DFT results

- AcTe3 (Cmcm), start: r²SCAN: G0W0 from r2SCAN G0W0 electron lifetime at 2 eV 7.5 fs, G0W0 electron inelastic mean free path at 2 eV 7.3 nm, G0W0 electron inelastic mean free path at 5 eV 4.5 nm
- MnCrN2 (P4/mmm): r2SCAN bulk elastic modulus 248 GPa